Computed values

La2IrAgZn (space group P-1), Zn_La^0 (3-fold site), 30-atom supercell, referenced to the pure elements | HSE06 (remark: doubtful: it includes the strain energy of another functional's geometry) | formation energy 1.29 eV
Pd4Ag3Te (space group I4/mmm) | r2SCAN+D3(BJ)-ATM | density of states within about 0.4 eV of the Fermi energy 0.417 states/eV per atom
Al6P4AsSb (space group Pm), V_P^0 (site 2 of 4), 48-atom supercell, referenced to the pure elements | r2SCAN+rVV10 (remark: doubtful: it includes the strain energy of another functional's geometry) | formation energy 4.65 eV
Al4PAsSb2 (space group Amm2) | PET-OMat-S (machine-learned potential) | bulk modulus 59 GPa
VNiGe (space group Pnma), (001) face, slab thickness = 14.0 Å | OFR2 | E_vac − E_F 4.45 eV
FeCoSn4 (space group I422), (100) face, slab thickness = 9.5 Å | HSE06 (remark: doubtful: it includes the strain energy of another functional's geometry) | specific surface energy 0.82 J/m²
Sn2SiGe2 (space group C2/m) | OFR2 (remark: doubtful: it includes the strain energy of another functional's geometry) | formation energy from the elements 0.24 eV/atom
Ba2Ag4BiAs3 (space group P-4m2), neutral Ag vacancy (site 1 of 3), 30-atom cell | HSEsol | density of states within about 0.4 eV of the Fermi energy 0.290 states/eV per atom